First-principles data

r2SCAN on r2SCAN+rVV10 geometries run on bare AlN(10-10), surface Al atom (bonded to 3 N, and to O of the adsorbate; level with the adsorbate-free surface's top heavy atom) beside intact adsorbed MoO2Cl2, coverage 1.08 per nm² (remark: partly dissociated, with a bond stretched by over 18%; at best metastable, as a reacted form is lower) finished: Bader atomic charge q(Al) in the electronic ground state = 2.41 e, final-state Bader charge of Al, including the core-hole charge = 2.74 e
r2SCAN on r2SCAN+rVV10 geometries run on bare, unpassivated (110) NiAl, surface Al atom (bonded to 6 Ni and 2 Al, and to N of the adsorbate; 0.3 Å above the adsorbate-free surface's top heavy atom; one of 2 alike) beside intact adsorbed Al(NMe2)3, coverage 1.08 per nm² finished: Bader atomic charge q(Al) in the electronic ground state = 1.79 e, final-state Bader charge of Al, including the core-hole charge = 0.43 e
r2SCAN run on Nb (space group Im-3m), Al diffusion via vacancies, on Nb's site, paired with a vacancy of Nb finished: Q_B(Al, TS) from Bader charge analysis = -0.09 e, magnetic moment of Al at the transition state = 0.0 μB, transition-state relaxation volume = -8.9 Å3, minimum Al-Nb distance at the transition state = 2.80 angstrom
r2SCAN on r2SCAN+rVV10 geometries run on (0001)-oriented α-Al2O3 with its surface hydroxylated to 15.3 bridging OH per nm², Al atom (in C2H6AlO; bonded to O and C, and to 2 O of the surface) of the adsorbed product of the step O-AlEt2* + H2O → O-AlEt(OH)* + C2H6 (earlier: AlEt3 monomer binds at O-H and loses Et as C2H6), coverage 0.73 per nm² (remark: the product may have lower forms) finished: Bader atomic charge q(Al) in the electronic ground state = 2.42 e, final-state Bader charge of Al, including the core-hole charge = 2.73 e, ΔN_Bader of the adsorbate (core-hole state minus ground state, overestimates charge transfer) = 0.27
r2SCAN run on Al interstitial in a-Si4O5N2, charge 0, mean over cells' lowest sites (remark: a learned potential made the glass; charge or spin leaves the guest in some cells) finished: QTAIM charge of Al = 2.05 e, total spin magnetic moment = 1 μB
r2SCAN run on Al interstitial in a-HfSiO4, charge +3, mean over cells (remark: a learned potential made the glass) finished: Bader atomic charge of Al at the TS of the hop = 2.59 e, total spin moment at the transition state (TS) of the hop = 0 μB, shortest interatomic distance to Al at the migration transition state = 1.76 angstrom, strain energy of the amorphous host at the migration saddle point = 6.96 eV
r2SCAN run on Mo (space group Im-3m), substitutional Al on the Mo site at the maximum of the generalized stacking fault energy (GSFE) curve for 1/2[1-11] slip on the (110) plane finished: Bader charge on Al at the site closest to the fault plane = 1.04 e, nearest-neighbor distance of Al on the site nearest the fault plane = 2.708 angstrom, net atomic charge of Al from Bader analysis, far from the fault = 1.03 e, d_NN(Al) far from the fault = 2.759 angstrom, V_rel (far from the fault) = -1.3 Å3
r2SCAN run on rhombohedral perovskite AlLaO3, Ge dopant on an Al site, charge +1, atom: Al with 6 O at 1.89 to 1.94 Å, 3.8 Å from the defect finished: ground-state q_Bader(Al) = 2.53 e, Bader charge difference Δq of Al (defective minus pristine crystal) = 0.01 e
r2SCAN run on InGaZnO4 (space group P2/m), Al on Ga's site next to interstitial F, Ga and Zn ordered in rows, charge -1, atom: Al with 1 F at 1.82 Å and 5 O at 1.87 to 2.09 Å, part of the defect finished: ground-state q_Bader(Al) = 2.52 e
r2SCAN on r2SCAN+rVV10 geometries run on bare, unpassivated (110) RuAl, surface Al atom (bonded to 6 Ru and 3 Al, and to Si of the adsorbate; 0.1 Å below the adsorbate-free surface's top heavy atom; one of 2 alike) beside intact adsorbed SiH3, coverage 1.00 per nm² (remark: partly dissociated, with a bond stretched by over 18%; at best metastable, as a reacted form is lower) finished: Bader atomic charge q(Al) in the electronic ground state = 1.85 e, final-state Bader charge of Al, including the core-hole charge = 0.36 e
r2SCAN run on Al interstitial in a-Ru80P20, relaxed from the largest voids, mean over sites (remark: a learned potential made the glass) finished: Al Bader charge at the local minimum = 2.15 e, volume assigned to aluminum at rest by Bader partitioning of the charge density = 4.5 Å3, magnetic moment of Al at its equilibrium site = 0.0 μB, separation of the aluminum atom from its closest neighbor in the relaxed state = 2.41 angstrom
r2SCAN+rVV10 run on individual Al atom on a free-standing 1H-WSe2 membrane with a defect cut from its upper face by removing one W and three Se atoms bonded to it, where it lands from below finished: QTAIM charge of Al = 1.75 e, Hirshfeld moment on Al = 0.10 μB, total spin magnetic moment = 1 μB, d_min(Al–Se) = 2.43 angstrom, d_min(Al–W) = 2.66 angstrom
r2SCAN run on CdS (space group P63mc), substitutional Al solute on the Cd site at the (0001) deformation fault (I2), charge +1 finished: Bader charge on Al at the site closest to the fault plane = 2.35 e, nearest-neighbor distance of Al on the site nearest the fault plane = 2.295 angstrom, net atomic charge of Al from Bader analysis, far from the fault = 2.36 e, d_NN(Al) far from the fault = 2.295 angstrom
r2SCAN on r2SCAN+rVV10 geometries run on Si(100)-(2×1), with one H on each dimer atom, Al atom (in C4H10AlO; bonded to O and C, and to Si of the surface) of the adsorbed product of the step Si-H* + AlMe2(OiPr) → Si-AlMe(OiPr)* + CH4, coverage 0.85 per nm² (remark: the product may have lower forms) finished: Bader atomic charge q(Al) in the electronic ground state = 2.17 e, final-state Bader charge of Al, including the core-hole charge = 1.54 e, ΔN_Bader of the adsorbate (core-hole state minus ground state, overestimates charge transfer) = 1.17
r2SCAN run on Ru (space group P63/mmc), Al on Ru's site at the top of the slip by 1/3[1-100] on (0001) finished: Bader charge on Al at the site closest to the fault plane = 1.92 e, nearest-neighbor distance of Al on the site nearest the fault plane = 2.628 angstrom, net atomic charge of Al from Bader analysis, far from the fault = 2.06 e, d_NN(Al) far from the fault = 2.665 angstrom, V_rel (far from the fault) = 0.6 Å3
r2SCAN on r2SCAN+rVV10 geometries run on α-cristobalite SiO2(101) with 4.9 single silanols per nm², Al atom (bonded to 3 C, and to O of the surface) of intact adsorbed AlEt3, coverage 0.61 per nm² finished: Bader atomic charge q(Al) in the electronic ground state = 2.29 e, final-state Bader charge of Al, including the core-hole charge = 2.34 e, ΔN_Bader of the adsorbate (core-hole state minus ground state, overestimates charge transfer) = 0.11
r2SCAN run on V2N (space group P-31m), diffusion of interstitial Al finished: aluminum Bader net charge in the minimum-energy state = 0.53 e, μ(Al) in the lowest-energy state = 0.0 μB, ground-state relaxation volume = 17.3 Å3, shortest Al–V interatomic distance in the most stable configuration = 2.19 angstrom